Calculated properties

1. AlNi [Pm-3m], adsorbed Cl* on the (110) facet, (5 4 -1) vicinal slab (unreconstructed, steps ∥ [1-11], terrace width 10.5 Å), mid-terrace Cl, one Cl per 9.9 Å step length, bonds: 1×Ni (terrace), 2×Al (terrace): RPBE on rescaled PBEsol geometries (remark: not checked against measurements) energy relative to its best terrace site 0.00 eV